formula	symmetry	theory	modulus of rigidity (G) [GPa]	Young's modulus [GPa]
orthorhombic NbOF3	#63	r2SCAN+rVV10	51	125